Computed values

intermetallic TiNbAl$_4$ (space group F$\bar{4}$3m)
functional: PET-MAD-S 1.6 (machine-learned potential)
speed of sound (longitudinal, polycrystalline): 7.795 km s⁻¹
transverse acoustic velocity v$_T$ in polycrystalline form: 4.845 km s⁻¹
Debye temperature from elastic wave velocities: 635.5 K

Pt$_3$Pd$_3$Ag$_3$InGa$_2$ (space group Cmm2)
functional: PBEsol
speed of sound (longitudinal, polycrystalline): 4.212 km s⁻¹
transverse acoustic velocity v$_T$ in polycrystalline form: 1.947 km s⁻¹
Debye temperature from elastic wave velocities: 262.1 K

NiAlSb (nickel aluminum antimonide) (space group F$\bar{4}$3m)
functional: PET-OMat-S (machine-learned potential)
speed of sound (longitudinal, polycrystalline): 4.729 km s⁻¹
transverse acoustic velocity v$_T$ in polycrystalline form: 2.336 km s⁻¹
Debye temperature from elastic wave velocities: 299.8 K

intermetallic SrAuZn$_2$Ga (space group Imm2)
functional: PBEsol
speed of sound (longitudinal, polycrystalline): 3.489 km s⁻¹
transverse acoustic velocity v$_T$ in polycrystalline form: 1.681 km s⁻¹
Debye temperature from elastic wave velocities: 206.4 K